Computed values

| compound | system | functional | remark | result |
|---|---|---|---|---|
| α-cristobalite SiO2(101) slab with single (Q3) silanols at a coverage of 4.9 nm⁻² | Si atom (in C4H12NOSi; bonded to O, N and C, and to O of the surface) of the adsorbed product of the step O-SiMe2(NMe2)* + N2O → O-SiMe(NMe2)(OMe)* + N2 (earlier: SiMe2(NMe2)2 binds at O-H and loses NMe2 as HNMe2), coverage 0.61 per nm² | HSE06 ΔSCF on r²SCAN+rVV10 geometries | not checked against measurements; the product may have lower forms | core-level Si 2p3/2 binding-energy shift (relative to Si bonded to 2 N and 2 C in gaseous SiMe2(NMe2)2) 1.78 eV |
| hydroxylated α-Al2O3(0001), with 15.3 bridging OH per nm² | Si atom (bonded to 2 H and 2 Cl, and to O of the surface) of intact adsorbed SiH2Cl2, coverage 0.73 per nm² | r²SCAN ΔSCF on r²SCAN+rVV10 geometries | not checked against measurements; a bond of the surface opens | core-level Si 2p3/2 binding-energy shift (relative to Si bonded to 2 H and 2 Cl in gaseous SiH2Cl2) -2.50 eV; initial-state part of the Si 2p3/2 shift (relative to Si bonded to 2 H and 2 Cl in gaseous SiH2Cl2) -1.38 eV; final-state (screening) part of the Si 2p3/2 shift (relative to Si bonded to 2 H and 2 Cl in gaseous SiH2Cl2) -1.12 eV |
| amorphous InGaZnO4 bearing 6.9 OH groups per square nanometer | Si atom (in Cl4Si2; bonded to Cl and Si, and to 2 O of the surface) of the adsorbed product of the step O-H* + O-Si(SiCl3)Cl2* → (O)2Si(SiCl3)Cl* + HCl (earlier: Si2Cl6 binds at O-H and loses Cl as HCl; SiCl3 = trichlorosilyl), coverage 0.86 per nm² | HSE06 ΔSCF on r²SCAN+rVV10 geometries | not checked against measurements; one small patch, and a learned potential made the glass; the surface is metastable, as it has a lower form; the product may have lower forms | core-level Si 2p3/2 binding-energy shift (relative to Si bonded to 3 Cl and Si in gaseous Si2Cl6) -2.48 eV |
| bare Ru(0001) surface | Si atom (in SiH; bonded to H, and to 3 Ru of the surface; one of 2 alike) of reacted Si2H6 (split into H2Si2 (on Ru) and 4 × H (on Ru)), coverage 0.99 per nm² | r²SCAN ΔSCF on r²SCAN+rVV10 geometries | not checked against measurements; other products may be lower | core-level Si 2p3/2 binding-energy shift (relative to Si bonded to 3 H and Si in gaseous Si2H6, after adding the adsorbate-free surface's work function) -2.17 eV; initial-state part of the Si 2p3/2 shift (relative to Si bonded to 3 H and Si in gaseous Si2H6, after adding the adsorbate-free surface's work function) 1.19 eV; final-state (screening) part of the Si 2p3/2 shift (relative to Si bonded to 3 H and Si in gaseous Si2H6, after adding the adsorbate-free surface's work function) -3.36 eV |
| Si(100)-(2×1), with one H on each dimer atom | Si atom (in C4H13N2Si; bonded to H and 2 N, and to Si of the surface) of the adsorbed product of the step Si-H* + SiH(NMe2)3 → Si-SiH(NMe2)2* + HNMe2, coverage 0.85 per nm² | r²SCAN ΔSCF on r²SCAN+rVV10 geometries | not checked against measurements; the product may have lower forms | core-level Si 2p3/2 binding-energy shift (relative to Si bonded to H and 3 N in gaseous SiH(NMe2)3) -1.18 eV; initial-state part of the Si 2p3/2 shift (relative to Si bonded to H and 3 N in gaseous SiH(NMe2)3) 0.71 eV; final-state (screening) part of the Si 2p3/2 shift (relative to Si bonded to H and 3 N in gaseous SiH(NMe2)3) -1.89 eV |